[r2SCAN+SOC] AlBiS2 in R-3m, (11-20) surface, 7.0 Å film (remark: doubtful: it includes the strain energy of another functional's geometry): surface energy = 0.28 J/m2
[MACE-MPA-0 (machine-learned potential)] Ta3Zr2C5 in I4/mmm, tetragonal: volume = 11.9 Å³/atom
[HSE06+D3(BJ)] TiHf3S4Se4 in P-3m1, trigonal, nitrogen at the sulfur position (NS) (site 2 of 2), on 1 of 12 sublattice sites: substitution energy = 2.01 eV
[PBEsol] CuAgSr, thin film exposing the (11-20) face, ca. 11 Å thick: work function = 3.20 eV
[r2SCAN] Mn3Hf2Ge in P63/mmc, hexagonal, (10-10) surface plane, 8.5 Å thin film: density of states within about 0.2 eV of the Fermi level = 0.810 states/eV per atom, spin polarisation near the Fermi level = -35.75 %, largest spin moment on one atom = 4.166 μB
[MS0] Ga2CuAsTe2 in I-4m2, tetragonal, (100) surface plane, 4.2 Å thin film: electron affinity = 3.80 eV
[HSE06] Pd4Ni4PtFeMn2 in P1, triclinic (remark: doubtful: it includes the strain energy of another functional's geometry): energy of formation = -0.41 eV/atom
[PBEsol] AlGaAs2 in P-3m1, trigonal, (11-20) surface plane, 9.4 Å thin film (remark: doubtful: the cell's symmetry or starting geometry may have kept it from a lower structure): density of states within about 0.2 eV of the Fermi level = 0.392 states/eV per atom
[OFR2] AlCo8B3 in P422, tetragonal (remark: doubtful: it includes the strain energy of another functional's geometry): energy of mixing from Co2B and Co2Al in the I4/mcm structure = 49.79 meV/atom
[SG4] AlInTiHf in P4mm, tetragonal: density of states within about 0.4 eV of the Fermi level = 0.763 states/eV per atom
[r2SCAN] Al3Pd2Co in P4/mmm, tetragonal: volume = 13.3 Å³/atom
[RS-DDH] AgInTe2 in I-42d: calculated widest gap near the Fermi level = 0.790 eV, calculated gap between filled and empty levels = 0.790 eV; vs lab value: band gap 0.97 eV (chalcopyrite, 300 K)
[rVV10] SiBiTe3 in R-3, rhombohedral, free-standing 2D crystal, 1 monolayer: ionization energy = 5.47 eV
[r2SCAN] GaPd2Ba in R-3m, rhombohedral, (11-20) surface plane, 6.6 Å thin film: surface energy = 0.86 J/m2
[PBEsol] Hf3MgN in Cmcm, orthorhombic: energy of formation = -0.73 eV/atom
[WC] InAuLaSr in F-43m, cubic, lutetium at the lanthanum position (LuLa), on 1 of 8 sublattice sites (remark: doubtful: it includes the strain energy of another functional's geometry): substitution energy = 0.14 eV
[HSE06] Rh4Al in I4/m, (110) surface, 8.4 Å film (remark: doubtful: it includes the strain energy of another functional's geometry): surface energy = 2.53 J/m2
[GAM] Cu5Rh in R32, rhombohedral, (10-10) surface plane, 7.6 Å thin film (remark: doubtful: it includes the strain energy of another functional's geometry): surface energy = 1.64 J/m2
[MACE-MPA-0 (machine-learned potential)] Al4AuPd in P4/mmm, tetragonal: elastic constant C44 = 51.91 GPa, Poisson's ratio (Hill average) = 0.331, longitudinal speed of sound in a polycrystal = 5.060 km/s, transverse speed of sound in a polycrystal = 2.544 km/s, elastic Debye temperature = 324.4 K
[r2SCAN+rVV10] Mo2SSeTe2 in Pm, monoclinic, neutral sulfur-on-molybdenum antisite (SMo) (next to 1 S, 1 Se and 4 Te), relative to the pure elements, supercell of 36 atoms: defect formation energy = 4.43 eV
[SevenNet-l3i5 (machine-learned potential)] TiGeO4 in Pmc21, orthorhombic, chlorine at the oxygen position (ClO) (next to 2 Ge and 1 Ti), on 1 of 16 sublattice sites: substitution energy = 2.50 eV
[r2SCAN+D3(BJ)] PtSeTe in P3m1, trigonal, neutral platinum vacancy (VPt) (site 3 of 5), 45-atom supercell: mean outward shift of the defect site's first shell of neighbours = -0.022 Å, largest shift of a host atom = 0.132 Å
[r2SCAN] Cu4PtPd5 in P2/m, monoclinic: density of states within about 0.4 eV of the Fermi level = 0.814 states/eV per atom
[r2SCAN] Bi2FeF8 in C2/m, monoclinic: largest spin moment on one atom = 3.531 μB
[revM11] ZrBaO3 in I4/mcm, tetragonal, germanium at the oxygen position (GeO) (4-fold site), on 1 of 24 sublattice sites: calculated gap between filled and empty levels = 6.697 eV, net spin moment of the cell = 2 μB, largest spin moment on one atom = 0.695 μB
[vdW-DF] Al3Ga2RuSc3 in P-62m, hexagonal: density of states within about 0.4 eV of the Fermi level = 0.596 states/eV per atom
[vdW-DF-C09] Zn3Sr2As2O2 in I4/mmm, tetragonal, (100) surface plane, 8.1 Å thin film: ionization energy = 3.65 eV
[r2SCAN+rVV10] TaFeMg2O6 in R3, rhombohedral (remark: not the ground state; doubtful: it includes the strain energy of another functional's geometry): energy of formation = -2.75 eV/atom
[r2SCAN+rVV10] Ni3B in I-4, tetragonal, (110) surface plane, 11.8 Å thin film: surface energy = 2.54 J/m2
[PBEsol] BaPtAl2 in Cmcm, (001) surface, 14.6 Å film: density of states within about 0.2 eV of the Fermi level = 0.680 states/eV per atom
[BEEF-vdW] Nb3Ti7 in C2/m, monoclinic, (110) surface plane, 13.0 Å thin film: calculated band gap = 0.00 eV; vs lab value: bulk Nb3Ti7 (phase not stated): band gap 0 eV (a metal, no gap)
[HSE06] Al2GeSe in I-42d, tetragonal, (110) surface plane, 10.1 Å thin film: calculated band gap = 1.10 eV